{"formula": "4H-carborundum", "case": "B_C–P_Si, 4H polytype, charge 0, C3v symmetry, atom: the defect's P, with 3 C and 1 B as neighbours", "xc": "r2SCAN", "single-atom (Einstein) wavenumber (stiffest axis, with all other atoms held) [cm-1]": 529, "single-atom (Einstein) wavenumber (middle axis, with all other atoms held) [cm-1]": 494, "single-atom (Einstein) wavenumber (softest axis, with all other atoms held) [cm-1]": 493}